DFT results

According to AM05, a neutral O monovacancy (V_{O}) in CoO6RuSr in P312, trigonal (27-atom host supercell) (remark: doubtful: the moment doesn't fit the electron count, so bands are partly filled on this k-mesh) has a cell spin magnetic moment of 2.861 μ_B and a max. atomic spin moment ms of 0.801 μ_B.

According to r²SCAN, a neutral P-on-Cu antisite defect (P_{Cu}) (4-fold site) in Cu2P3Zr2 in P-1, triclinic (28-atom host supercell) has an electronic DOS in a window of about ±0.4 eV centered on the Fermi energy of 0.322 states/eV per atom.

At the r2SCAN+rVV10 level, Ga-site Co (Co_{Ga}) in a sheet of GaInSTe (on 1 of 9 sublattice sites) (remark: doubtful: the moment doesn't fit the electron count, so bands are partly filled on this k-mesh) shows a cell spin magnetic moment of 3 μ_B and a max. atomic spin moment ms of 2.388 μ_B.

At the GFN1-xTB (tight binding) level, AsGa6NP4 in R3, rhombohedral shows a volume of 21.0 Å3/atom.

According to EAM (force field), the (101) surface of CoNi4Cu in P4/mmm (4.8 Å film) has a γ_surf of 2.00 J m-2.

According to LDA, Al2InPSb2 in P3m1, trigonal has an electronic DOS in a window of about ±0.2 eV centered on the Fermi energy of 0.044 states/eV per atom, a polycrystalline shear modulus in the Voigt-Reuss-Hill approximation of 29.94 GPa, a Hill Young's modulus EH of 76.75 GPa, a C11 of 100.6 GPa, a C12 of 38.39 GPa and a C13 of 33.09 GPa.

According to HSE06, CdHgMg2Se4(010) in Cm, monoclinic (6.4 Å thick film) has an E_vac − E_VBM of 6.31 eV.

According to r²SCAN, Se-site Sb (Sb_{Se}) in Cu2InS2Se in Cc, monoclinic (on 1 of 6 sublattice sites) has an electronic DOS in a window of about ±0.4 eV centered on the Fermi energy of 0.436 states/eV per atom.

According to r²SCAN, As-site Ni (Ni_{As}) (site 1 of 3) in As3Mo4P in Pm, monoclinic (on 1 of 12 sublattice sites) has an a-axis length of 5.922 angstrom, a cell parameter along the b axis of 3.336 angstrom, a length of lattice vector c of 6.361 angstrom, an average nearest-neighbor distance at the 8-coordinate dopant site of 2.590 angstrom and a relative change in mean atomic volume of -0.817 %.

According to HSE06, Cu6Ni5Rh(001) in P2/m, monoclinic (18.4 Å thick film) (remark: doubtful) has a vacuum work function of 4.76 eV.

According to HSE06, CaCu3La2(110) in P4/mmm, tetragonal (10.0 Å thick film) has a calculated Eg of 0.00 eV.

At the r2SCAN+rVV10 level, Hf2NiSi2(010) in C2/m, monoclinic (5.8 Å thick film) shows a calculated Eg of 0.00 eV.